Relaxed structures from a DFT study of Sn on Ga's site at the perfect screw dislocation in GaAs (F-43m)

They can include metastable forms and reference structures, such as a clean host or a free molecule. Learned potentials proposed many of the starting structures, and made any amorphous part.

The defect in the dipole's cell (As288Ga287Sn, charge +1), relaxed in r2SCAN:
576
Lattice="21.2493 -19.6576 2.0034 20.655 19.6576 -2.0062 0 0 16.0337" pbc="T T T"
Ga 30.097 10.244 -0.972
As 27.771 9.473 -0.754
Ga 13.839 6.885 -0.675
As 13.843 9.339 -0.744
As 25.458 6.185 -0.563
Ga 16.156 10.173 -0.596
Ga 23.12 10.264 -0.566
As 16.155 12.629 -0.559
Ga 25.427 13.561 -0.591
As 18.51 6.123 -0.504
Ga 20.818 6.966 -0.486
As 20.809 9.421 -0.528
As 23.113 12.72 -0.506
Ga 18.463 13.473 -0.472
Ga 18.538 3.671 -0.36
As 18.441 15.928 -0.325
Ga 20.741 16.784 -0.295
Ga 40.737 0.401 0.024
As 20.664 19.233 -0.031
Ga 5.791 0.484 0.112
Ga 29.99 0.491 0.347
As 25.695 -3.661 0.389
Ga 14.123 -2.953 0.381
As 5.69 2.923 0.385
Ga 36.019 3.619 0.432
Ga 28.008 -2.824 0.476
Ga 8.006 3.694 0.62
As 11.854 -3.88 0.693
As 33.726 2.676 0.699
As 8.01 6.16 0.734
As 30.404 -6.951 0.841
Ga 11.811 -6.293 0.772
Ga 31.255 6.99 0.953
As 10.336 9.397 0.985
As 31.287 9.438 0.988
As 9.458 -6.962 1.12
Ga 10.331 6.936 1.064
Ga 32.711 -6.156 1.202
As 28.924 6.259 1.222
Ga 12.666 10.168 1.211
As 32.697 -3.669 1.298
As 12.728 2.783 1.331
Ga 28.913 3.842 1.331
Ga 26.609 10.286 1.296
As 15.017 6.089 1.375
As 17.324 9.376 1.426
As 24.292 9.457 1.422
As 26.614 12.745 1.365
Ga 14.982 13.44 1.431
Ga 7.04 -2.765 1.528
Ga 15.031 3.632 1.521
As 21.987 6.157 1.526
Ga 17.331 6.92 1.476
Ga 24.295 7.003 1.451
Ga 19.635 10.217 1.476
As 19.625 12.672 1.527
Ga 21.934 13.515 1.523
As 4.739 -3.638 1.586
Ga 35.034 -2.947 1.587
As 26.64 2.901 1.58
As 10.713 -0.568 1.659
As 19.708 2.851 1.681
Ga 22.007 3.702 1.667
As 21.9 15.968 1.681
As 34.899 -0.5 1.916
Ga 12.947 0.369 1.918
Ga 26.598 0.43 1.901
As 17.503 -0.453 2.024
As 24.333 -0.399 1.984
Ga 2.287 0.44 2.004
Ga 19.795 0.404 1.97
Ga 37.225 0.37 2.005
As 6.958 -0.331 2.095
As 20.014 -16.806 2.292
Ga 22.318 -15.951 2.307
As 22.195 -3.693 2.289
Ga 17.572 -2.902 2.275
Ga 24.495 -2.84 2.327
As 22.287 -13.498 2.444
As 19.923 -6.987 2.442
Ga 22.234 -6.145 2.446
As 15.27 -3.749 2.403
As 37.181 2.812 2.393
Ga 4.538 3.731 2.407
Ga 17.639 -12.738 2.491
Ga 24.6 -12.661 2.518
As 17.623 -10.282 2.542
As 24.595 -10.204 2.547
Ga 19.939 -9.442 2.492
Ga 15.283 -6.201 2.539
As 15.315 -13.579 2.594
As 26.911 -6.907 2.608
As 29.266 -3.632 2.615
Ga 10.612 -2.912 2.612
Ga 26.909 -9.363 2.681
As 9.177 3.012 2.722
Ga 12.969 -9.466 2.763
As 12.97 -7.02 2.773
Ga 29.242 -6.104 2.788
Ga 32.448 3.663 2.797
As 32.477 6.119 2.849
Ga 30.016 0.598 2.942
Ga 30.102 10.264 3.049
Ga 9.077 0.608 3.068
As 11.524 6.106 3.137
As 33.92 -7.038 3.201
Ga 8.285 -6.094 3.19
Ga 11.526 3.639 3.231
As 30.112 3.007 3.265
Ga 13.841 6.914 3.337
Ga 27.766 7.02 3.287
As 13.832 9.376 3.268
As 27.778 9.472 3.273
As 8.314 -3.626 3.363
Ga 31.562 -2.925 3.364
Ga 16.152 10.184 3.413
Ga 23.117 10.256 3.443
As 16.146 12.64 3.448
Ga 25.424 13.552 3.41
As 18.502 6.112 3.504
As 25.458 6.19 3.45
Ga 20.812 6.958 3.52
As 20.806 9.413 3.479
As 23.111 12.71 3.5
Ga 18.455 13.481 3.538
As 36.225 -3.763 3.572
Ga 3.544 -2.832 3.649
As 16.217 2.809 3.585
Ga 18.527 3.656 3.65
Ga 25.474 3.736 3.572
Ga 38.524 -2.909 3.696
As 23.177 2.888 3.69
As 18.428 15.937 3.687
Ga 20.729 16.791 3.718
As 38.459 -0.456 3.948
As 27.898 -0.341 3.883
As 3.388 -0.393 3.991
As 20.958 -0.424 3.999
Ga 16.264 0.372 3.967
Ga 23.233 0.439 3.971
Ga 40.753 0.402 4.001
As 20.639 19.24 3.994
As 13.937 -0.482 4.069
Ga 5.655 0.441 4.075
Ga 33.897 0.363 4.059
As 23.484 -16.77 4.287
Ga 18.84 -15.996 4.329
As 18.738 -3.726 4.293
Ga 21.037 -2.873 4.264
As 31.666 -0.576 4.324
Ga 18.764 -6.178 4.44
As 25.689 -3.642 4.394
Ga 14.079 -2.925 4.389
As 5.712 2.908 4.394
As 18.806 -13.541 4.474
As 25.764 -13.473 4.528
Ga 21.12 -12.695 4.457
As 21.108 -10.239 4.498
Ga 23.423 -9.399 4.535
As 16.455 -7.019 4.528
As 23.411 -6.942 4.476
Ga 27.991 -2.778 4.452
Ga 35.989 3.639 4.456
Ga 14.151 -12.752 4.646
Ga 16.462 -9.471 4.564
Ga 25.726 -6.102 4.566
Ga 28.078 -12.656 4.7
As 14.148 -10.304 4.713
As 28.077 -10.204 4.707
As 11.745 -3.659 4.679
As 33.686 2.781 4.654
Ga 8 3.833 4.681
Ga 11.759 -6.141 4.774
As 7.989 6.254 4.758
Ga 30.403 -9.428 4.937
As 30.411 -6.972 4.855
Ga 31.271 6.954 4.92
As 10.339 9.409 4.995
As 31.285 9.41 4.988
As 9.448 -6.935 5.139
Ga 10.335 6.952 5.071
Ga 32.763 -6.306 5.2
As 28.955 6.168 5.242
As 32.805 -3.889 5.281
Ga 12.665 10.178 5.254
Ga 26.597 10.295 5.302
As 12.721 2.733 5.369
Ga 28.939 3.705 5.366
As 15.012 6.071 5.379
As 17.323 9.373 5.43
As 24.288 9.452 5.432
As 26.597 12.745 5.377
Ga 7.06 -2.807 5.502
Ga 15.028 3.607 5.537
As 21.981 6.158 5.534
Ga 17.326 6.914 5.484
Ga 24.289 6.997 5.462
Ga 19.636 10.216 5.482
As 19.629 12.673 5.53
Ga 14.982 13.437 5.451
Ga 21.94 13.52 5.528
As 4.746 -3.653 5.585
Ga 35.074 -2.964 5.589
As 26.631 2.923 5.59
Ga 9.041 0.555 5.674
As 19.707 2.85 5.687
Ga 22.006 3.705 5.671
As 21.912 15.976 5.681
As 35.143 -0.51 5.931
Ga 19.777 0.401 5.947
Ga 26.733 0.484 5.866
As 17.497 -0.461 5.971
As 6.833 -0.388 6.025
As 24.433 -0.381 5.989
Ga 2.28 0.44 6.049
Ga 37.384 0.376 6.017
Ga 12.852 0.329 6.133
As 20.014 -16.808 6.297
Ga 22.316 -15.958 6.31
As 22.209 -3.682 6.305
Ga 17.561 -2.908 6.269
Ga 24.511 -2.825 6.344
As 15.262 -3.76 6.384
As 37.2 2.812 6.385
Ga 4.536 3.73 6.388
As 22.29 -13.504 6.45
Ga 17.636 -12.729 6.502
Ga 24.602 -12.663 6.526
Ga 19.941 -9.435 6.503
As 19.929 -6.98 6.455
Ga 15.278 -6.212 6.533
Ga 22.241 -6.138 6.458
As 15.319 -13.564 6.612
As 17.626 -10.274 6.555
As 24.591 -10.209 6.555
As 26.9 -6.931 6.609
As 29.222 -3.658 6.592
Ga 12.96 -9.475 6.734
Ga 26.909 -9.389 6.683
As 12.96 -7.024 6.72
As 9.172 2.868 6.654
Ga 29.219 -6.117 6.784
Ga 10.609 -3.013 6.826
Ga 32.427 3.65 6.783
As 31.645 -0.599 6.908
As 32.459 6.113 6.854
Ga 30.1 10.243 7.047
As 10.697 -0.589 7.084
As 11.508 6.099 7.14
Ga 8.264 -6.1 7.213
Ga 31.56 -3.028 7.166
Ga 11.481 3.637 7.206
As 33.914 -7.027 7.27
As 30.121 2.874 7.338
Ga 13.839 6.885 7.342
Ga 27.763 7.027 7.254
As 13.844 9.339 7.272
As 27.772 9.471 7.264
As 8.271 -3.646 7.404
Ga 16.156 10.174 7.421
Ga 25.427 13.562 7.426
As 18.509 6.123 7.513
As 25.46 6.184 7.455
Ga 20.817 6.966 7.531
As 20.808 9.421 7.489
Ga 23.12 10.264 7.45
As 16.155 12.629 7.456
As 23.112 12.72 7.511
Ga 18.463 13.473 7.544
As 36.219 -3.767 7.601
As 16.24 2.815 7.601
Ga 25.472 3.731 7.603
Ga 38.516 -2.912 7.719
Ga 3.561 -2.824 7.65
As 23.171 2.889 7.695
Ga 18.537 3.671 7.657
As 18.441 15.928 7.691
Ga 20.741 16.784 7.722
Ga 33.799 0.319 7.848
Ga 23.224 0.438 7.943
As 38.456 -0.462 8.015
As 3.487 -0.381 8.004
As 20.931 -0.419 7.991
As 27.781 -0.391 7.965
Ga 16.428 0.38 7.971
Ga 40.738 0.402 8.04
As 20.665 19.233 7.986
As 14.187 -0.504 8.057
Ga 5.791 0.484 8.128
As 23.479 -16.767 8.298
Ga 18.845 -15.986 8.335
As 18.723 -3.72 8.298
Ga 21.024 -2.868 8.267
Ga 29.987 0.556 8.307
Ga 18.754 -6.174 8.447
As 25.698 -3.658 8.406
Ga 14.123 -2.953 8.398
As 5.69 2.923 8.402
Ga 35.985 3.615 8.439
As 18.813 -13.535 8.479
As 25.767 -13.472 8.539
Ga 21.124 -12.693 8.462
As 21.111 -10.24 8.505
Ga 23.424 -9.402 8.544
As 16.441 -7.012 8.537
As 23.412 -6.947 8.486
Ga 28.011 -2.814 8.49
Ga 16.45 -9.467 8.572
Ga 25.726 -6.112 8.574
As 33.677 2.732 8.605
Ga 8.006 3.695 8.637
Ga 14.131 -12.739 8.652
Ga 28.074 -12.633 8.744
As 14.126 -10.279 8.72
As 28.078 -10.184 8.732
As 11.854 -3.88 8.71
Ga 11.81 -6.293 8.789
As 8.011 6.16 8.751
Ga 30.41 -9.416 8.949
As 30.403 -6.951 8.857
Ga 31.278 6.968 8.918
As 10.336 9.398 9.002
As 31.289 9.422 8.999
As 9.458 -6.963 9.137
Ga 10.331 6.936 9.081
Ga 32.711 -6.156 9.218
As 28.937 6.258 9.234
Ga 12.666 10.168 9.228
As 32.697 -3.668 9.312
As 12.727 2.783 9.348
Ga 28.938 3.837 9.308
Ga 26.609 10.287 9.31
As 15.017 6.089 9.392
As 17.324 9.377 9.443
As 24.292 9.458 9.438
As 26.614 12.746 9.381
Ga 14.982 13.441 9.446
Ga 7.039 -2.764 9.545
Ga 15.03 3.632 9.538
As 21.987 6.157 9.542
Ga 17.331 6.921 9.493
Ga 24.295 7.004 9.465
Ga 19.635 10.217 9.493
As 19.625 12.672 9.544
Ga 21.933 13.516 9.54
As 4.739 -3.637 9.603
Ga 35.034 -2.945 9.593
As 26.656 2.907 9.594
As 10.713 -0.567 9.676
As 19.707 2.85 9.697
Ga 22.005 3.702 9.681
As 21.899 15.968 9.698
As 34.902 -0.497 9.901
Ga 12.947 0.369 9.935
Ga 26.601 0.438 9.915
As 17.503 -0.453 10.041
As 24.337 -0.397 10
Ga 2.287 0.44 10.021
Ga 19.795 0.404 9.987
Ga 37.227 0.368 10.018
As 6.958 -0.33 10.112
As 20.016 -16.806 10.303
Ga 22.319 -15.95 10.322
As 22.196 -3.692 10.305
Ga 17.571 -2.903 10.291
Ga 24.496 -2.837 10.343
As 15.27 -3.75 10.42
As 37.187 2.814 10.385
Ga 4.538 3.732 10.423
As 22.288 -13.497 10.46
Ga 17.632 -12.738 10.505
Ga 24.6 -12.661 10.534
Ga 19.937 -9.442 10.508
As 19.923 -6.987 10.458
Ga 22.234 -6.144 10.463
As 15.313 -13.58 10.602
As 17.622 -10.282 10.557
As 24.595 -10.203 10.564
As 26.911 -6.906 10.624
Ga 15.282 -6.202 10.554
As 29.265 -3.632 10.63
Ga 10.612 -2.911 10.629
Ga 26.909 -9.363 10.697
As 9.177 3.012 10.739
Ga 32.452 3.654 10.7
Ga 12.965 -9.469 10.773
As 12.97 -7.022 10.789
Ga 29.241 -6.104 10.803
As 32.478 6.112 10.845
Ga 30.022 0.598 10.914
Ga 30.104 10.264 11.049
Ga 9.077 0.608 11.085
As 33.92 -7.037 11.217
Ga 8.285 -6.092 11.204
Ga 11.526 3.639 11.247
As 11.524 6.106 11.154
As 30.124 3.005 11.263
Ga 27.769 7.021 11.286
As 13.832 9.376 11.285
As 27.78 9.474 11.287
As 8.314 -3.624 11.379
Ga 31.56 -2.928 11.377
Ga 13.841 6.915 11.354
Ga 16.152 10.186 11.429
Ga 25.424 13.552 11.426
As 18.502 6.112 11.521
As 25.46 6.193 11.464
Ga 20.812 6.959 11.536
As 20.806 9.414 11.495
Ga 23.117 10.256 11.459
As 16.145 12.642 11.465
As 23.111 12.711 11.517
As 36.223 -3.761 11.583
As 16.217 2.81 11.602
Ga 25.47 3.739 11.572
Ga 18.455 13.481 11.555
Ga 38.524 -2.911 11.712
Ga 3.544 -2.832 11.666
As 23.175 2.889 11.703
Ga 18.526 3.657 11.666
As 18.427 15.938 11.704
Ga 20.728 16.791 11.735
As 27.908 -0.337 11.893
As 38.46 -0.457 11.961
As 3.388 -0.393 12.008
As 20.959 -0.423 12.016
Ga 33.902 0.292 12.049
Ga 16.264 0.372 11.984
Ga 23.234 0.44 11.985
Ga 40.754 0.402 12.017
As 20.638 19.24 12.011
As 13.937 -0.482 12.086
Ga 5.655 0.441 12.093
As 23.484 -16.77 12.303
Ga 18.845 -15.994 12.338
As 18.738 -3.725 12.31
Ga 21.037 -2.872 12.281
As 31.653 -0.577 12.331
As 25.69 -3.64 12.41
Ga 14.079 -2.925 12.405
As 5.711 2.908 12.411
As 18.807 -13.539 12.486
As 25.764 -13.473 12.545
Ga 21.121 -12.694 12.472
As 21.109 -10.238 12.514
As 16.455 -7.018 12.544
As 23.412 -6.941 12.492
Ga 18.764 -6.178 12.456
Ga 27.992 -2.774 12.465
As 33.749 2.751 12.524
Ga 36.05 3.653 12.455
Ga 14.151 -12.751 12.647
Ga 16.462 -9.47 12.578
Ga 23.424 -9.398 12.551
Ga 25.727 -6.1 12.583
Ga 28.078 -12.656 12.717
As 14.148 -10.304 12.725
As 28.077 -10.203 12.724
As 11.745 -3.659 12.695
Ga 8 3.832 12.698
Ga 11.759 -6.141 12.788
As 7.989 6.254 12.775
As 30.411 -6.972 12.871
Ga 31.26 6.97 12.888
Ga 30.403 -9.428 12.954
As 10.339 9.41 13.012
As 31.284 9.422 12.996
Ga 10.335 6.952 13.088
As 9.449 -6.935 13.152
Ga 32.763 -6.307 13.217
As 32.804 -3.889 13.297
Ga 28.911 3.717 13.328
As 28.954 6.176 13.254
Ga 12.665 10.178 13.271
Ga 26.597 10.295 13.316
As 12.721 2.733 13.386
As 15.012 6.071 13.396
As 17.323 9.373 13.446
As 24.288 9.453 13.448
As 26.598 12.745 13.393
Ga 7.06 -2.807 13.519
As 21.982 6.158 13.55
Ga 17.326 6.914 13.501
Ga 24.289 6.998 13.475
Ga 19.636 10.216 13.499
As 19.629 12.673 13.547
Ga 14.982 13.436 13.47
Ga 21.94 13.52 13.545
As 4.746 -3.653 13.602
Ga 35.077 -2.976 13.607
As 26.616 2.922 13.596
Ga 15.028 3.607 13.554
Ga 9.041 0.555 13.69
As 19.707 2.851 13.703
Ga 22.006 3.706 13.685
As 21.912 15.976 13.698
As 35.149 -0.521 13.945
Ga 26.738 0.48 13.874
As 17.498 -0.46 13.988
As 6.833 -0.388 14.042
As 24.436 -0.381 14.004
Ga 19.778 0.402 13.964
Ga 37.391 0.369 14.031
Ga 12.852 0.329 14.149
Ga 2.28 0.44 14.066
As 20.013 -16.808 14.31
Ga 22.317 -15.958 14.326
As 22.21 -3.681 14.321
Ga 17.562 -2.907 14.285
As 15.263 -3.759 14.4
Ga 24.512 -2.824 14.36
As 37.207 2.807 14.403
Ga 4.534 3.73 14.405
As 22.29 -13.503 14.466
Ga 17.648 -12.723 14.516
Ga 24.602 -12.662 14.543
Ga 19.945 -9.433 14.519
As 19.931 -6.978 14.472
Ga 15.28 -6.21 14.548
Ga 22.243 -6.137 14.475
As 15.327 -13.555 14.617
As 17.629 -10.27 14.57
As 24.591 -10.209 14.571
As 26.901 -6.93 14.626
As 29.222 -3.657 14.608
Ga 12.963 -9.472 14.743
Ga 26.91 -9.388 14.699
As 12.96 -7.021 14.735
As 9.172 2.868 14.671
Sn 32.43 3.624 14.747
Ga 29.221 -6.117 14.8
Ga 10.61 -3.013 14.842
As 31.649 -0.6 14.93
As 32.463 6.241 14.874
As 10.697 -0.589 15.101
Ga 8.265 -6.101 15.227
Ga 31.561 -3.032 15.184
Ga 11.481 3.637 15.223
As 11.508 6.099 15.157
As 33.913 -7.026 15.288
Ga 27.758 7.03 15.27
As 8.271 -3.647 15.42
As 29.99 2.812 15.35
As 36.218 -3.767 15.623
As 16.241 2.816 15.618
Ga 25.468 3.733 15.617
Ga 38.516 -2.913 15.737
Ga 3.561 -2.824 15.667
As 23.169 2.889 15.711
Ga 33.816 0.27 15.877
As 38.454 -0.463 16.035
As 3.487 -0.381 16.02
As 20.932 -0.419 16.008
As 27.773 -0.401 15.983
Ga 16.428 0.38 15.988
Ga 23.225 0.438 15.958
As 14.187 -0.504 16.073
As 23.477 -16.767 16.316
As 18.724 -3.717 16.315
Ga 21.025 -2.867 16.284
Ga 18.853 -15.986 16.353
As 18.814 -13.535 16.496
Ga 21.126 -12.694 16.479
As 21.111 -10.24 16.522
As 23.411 -6.949 16.503
Ga 18.757 -6.171 16.464
As 25.766 -13.472 16.556
Ga 16.46 -9.459 16.589
Ga 23.425 -9.403 16.561
As 16.444 -7.006 16.554
Ga 25.726 -6.116 16.591
Ga 14.182 -12.714 16.666
As 14.133 -10.261 16.736
As 28.077 -10.184 16.749
Ga 28.074 -12.633 16.761
Ga 30.41 -9.416 16.966
